Relaxed structures from a DFT study of B on Ga's site next to interstitial Be in GaN (P63mc)

They can include metastable forms, forms that only their symmetry keeps from distorting, and reference structures, such as a clean host or a free molecule. Many lattices were held, and may come from another functional. Learned potentials proposed many of the starting structures, and made any amorphous part.

A supercell with the defect (1 B, 1 Be, 77 Ga and 78 N atoms, charge +1, net moment 1 μB), relaxed in HSE06:
157
Lattice="11.1438 -2.7574 5.1846 -1.592 -8.2721 10.3692 6.3679 -5.5148 -10.3692" pbc="T T T"
N 7.958 -6.45 -8.397
Ga 6.337 -7.34 -7.784
N 12.735 -7.369 -5.838
N 6.318 -7.326 -5.847
N 4.767 -4.584 -5.824
N 9.536 -7.659 -5.719
Ga 11.134 -6.523 -5.159
Ga 4.734 -6.415 -5.189
Ga 6.395 -9.119 -5.146
Ga 7.911 -6.495 -5.148
B 8.84 -8.78 -4.739
N 9.412 -9.109 -3.377
N 12.704 -9.186 -3.273
N 6.324 -9.194 -3.21
N 15.899 -9.188 -3.242
N 4.762 -6.43 -3.231
N 7.94 -6.396 -3.212
N 11.126 -6.437 -3.222
N 3.181 -3.674 -3.223
N 6.362 -3.665 -3.228
Ga 11.081 -10.075 -2.701
Ga 4.745 -10.114 -2.583
Ga 7.911 -10.102 -2.571
Ga 14.299 -10.105 -2.61
Ga 12.728 -7.356 -2.599
Ga 15.908 -7.352 -2.594
Ga 6.357 -7.347 -2.591
Ga 9.523 -7.312 -2.571
Ga 4.774 -4.591 -2.593
Ga 7.961 -4.567 -2.593
N 11.107 -10.093 -0.713
N 14.302 -10.103 -0.653
N 6.371 -12.872 -0.632
N 4.765 -10.116 -0.631
N 7.957 -10.11 -0.636
N 3.17 -7.363 -0.648
N 6.378 -7.361 -0.647
N 9.556 -7.346 -0.635
N 12.733 -7.347 -0.646
N 4.788 -4.601 -0.623
N 7.984 -4.588 -0.645
N 11.166 -4.573 -0.635
N 3.19 -1.854 -0.609
Ga 4.772 -11.955 0.003
Ga 7.962 -11.953 0.003
Ga 11.142 -11.93 -0.027
Ga 14.338 -11.94 -0.011
Ga 6.36 -9.198 0
Ga 9.546 -9.186 0.001
Ga 12.704 -9.189 -0.027
Ga 4.777 -6.465 -0.038
Ga 7.961 -6.427 -0.004
Ga 11.153 -6.419 0.001
Ga 14.321 -6.424 0.002
Ga 3.202 -3.692 0.011
Ga 6.4 -3.663 -0.037
Ga 1.592 -0.921 0
N 11.131 -11.95 1.938
N 14.312 -11.949 1.943
N 12.719 -9.192 1.94
N 4.797 -6.501 1.905
N 7.969 -6.441 1.947
N 6.433 -3.667 1.904
N 9.541 -14.724 1.976
N 4.775 -11.963 1.959
N 7.959 -11.965 1.958
N 3.18 -9.2 1.953
N 6.374 -9.218 1.95
N 9.55 -9.197 1.952
N 1.598 -6.424 1.977
N 11.151 -6.432 1.959
N 9.576 -3.673 1.95
N 3.239 -3.713 2.072
Ga 4.941 -4.695 2.474
Ga 6.365 -12.872 2.603
Ga 9.551 -12.875 2.598
Ga 12.724 -12.866 2.582
Ga 4.775 -10.122 2.591
Ga 7.965 -10.127 2.594
Ga 11.138 -10.117 2.593
Ga 14.31 -10.113 2.578
Ga 3.193 -7.367 2.588
Ga 6.394 -7.389 2.584
Ga 9.561 -7.359 2.589
Ga 12.738 -7.357 2.594
Ga 1.574 -4.597 2.567
Ga 8.002 -4.603 2.581
Ga 11.159 -4.591 2.593
Ga 3.173 -1.83 2.568
Ga 6.381 -1.844 2.584
Be 3.441 -3.833 4.106
N 4.82 -4.627 4.409
N 14.325 -15.626 4.541
N 12.723 -12.877 4.539
N 1.596 -10.101 4.548
N 4.784 -10.125 4.546
N 7.965 -10.134 4.548
N 3.199 -7.354 4.536
N 6.38 -7.366 4.534
N 9.563 -7.363 4.546
N 7.967 -4.604 4.531
N 6.38 -12.925 4.557
N 9.528 -12.944 4.555
N 11.138 -10.133 4.551
N 12.749 -7.359 4.572
N 11.149 -4.598 4.554
N 1.848 -4.434 4.651
Ga 4.785 -6.42 5.14
Ga 6.352 -3.694 5.138
Ga 12.731 -14.714 5.178
Ga 4.78 -11.965 5.185
Ga 7.959 -11.975 5.191
Ga 11.127 -11.98 5.187
Ga 14.314 -11.96 5.183
Ga 3.193 -9.195 5.183
Ga 6.375 -9.201 5.181
Ga 9.551 -9.203 5.187
Ga 12.729 -9.208 5.186
Ga 1.668 -6.384 5.213
Ga 7.966 -6.44 5.173
Ga 11.145 -6.437 5.181
Ga 9.545 -3.676 5.175
N 12.724 -14.707 7.133
N 7.965 -11.937 7.141
N 11.143 -11.944 7.142
N 3.18 -9.182 7.14
N 6.37 -9.179 7.134
N 9.56 -9.184 7.143
N 4.762 -6.413 7.098
N 7.964 -6.43 7.13
N 1.594 -6.413 7.15
N 11.155 -6.43 7.152
Ga 9.552 -12.86 7.78
Ga 12.732 -12.871 7.779
Ga 1.598 -10.11 7.786
Ga 4.777 -10.095 7.767
Ga 7.963 -10.098 7.776
Ga 11.144 -10.108 7.788
Ga 0 -7.346 7.78
Ga 3.188 -7.344 7.772
Ga 6.36 -7.334 7.758
Ga 9.548 -7.349 7.782
N 4.783 -10.096 9.723
N 7.981 -10.09 9.73
N 11.197 -10.047 9.744
N 3.185 -7.356 9.728
N 6.374 -7.338 9.715
N 9.604 -7.329 9.736
Ga 7.979 -11.933 10.367
Ga 11.168 -11.916 10.374
Ga 3.192 -9.19 10.369
Ga 6.379 -9.176 10.359
Ga 9.575 -9.169 10.376
N 11.158 -11.94 12.331
N 6.367 -9.189 12.314
N 9.552 -9.189 12.326
Ga 7.961 -10.108 12.956
